DFT results

crystal  space group  functional  magnetic moment [μB per atom]
HfPdPb  #38  r²SCAN+rVV10  0.00